M-type LuTaO4 [C2/c], Fe substituting for Ta, 1 in 4 / RS-DDH / calculated widest gap near the Fermi level: 2.773 eV / calculated gap between filled and empty levels: 2.773 eV / net spin moment of the cell: 3 μB / largest spin moment on one atom: 2.682 μB
Ge7Si [Pm], neutral Si vacancy, 32-atom cell / DFT-PBEsol / calculated gap between filled and empty levels: 0.000 eV
HgTl [Pm-3m, No. 221], (110) slab, 13.3 Å thick layer / HSE03+SOC / work function: 3.80 eV
SnSiN2 [Ima2, No. 46] / DFT-PBEsol / hole mass (harmonic mean over directions): 0.502 m_e / highest zone-centre vibration of the computed cell: 896.5 cm⁻¹
TlPb5Sn2S4Se4 [P1, No. 1], two solute atoms near each other / DFT-r2SCAN / shortest distance between the two Tl atoms: 4.112 Å
ZrTiPt2Si2 [Pmc21, No. 26], (010) slab, 22.3 Å thick layer / rev-vdW-DF2 (remark: doubtful: it includes the strain energy of another functional's geometry) / surface energy: 2.51 J/m2
MgAuIn [F-43m, No. 216], Sn_In defect, sublattice concentration 1/16 / DFT-r2SCAN (remark: doubtful) / density of states within about 0.4 eV of the Fermi level: 0.417 states/eV per atom
Ca2LaY [P4mm, No. 99], (110) slab, 10.5 Å thick layer / DFT-PBEsol / surface energy: 0.71 J/m2
In2Ga2P3As, (11-20) slab, ~10 Å thick, indexed on the ordered crystal's axes, outermost As replaced by Sb / HISS / calculated smallest direct gap: 2.127 eV
Rh2Sb [Pnma, No. 62], neutral Sb_Rh defect (site 2 of 2), 24 atoms per supercell / DFT-PBEsol / density of states within about 0.4 eV of the Fermi level: 0.567 states/eV per atom
HfZrN2 [P-6m2, No. 187], Na_Hf defect, sublattice concentration 1/9 / SevenNet-l3i5 (machine-learned potential) / substitution energy: 3.28 eV
BaV2F12 [P1, No. 1], free-standing 2D crystal, thickness 1 layer / r2SCAN+D3(BJ) / calculated band gap: 3.51 eV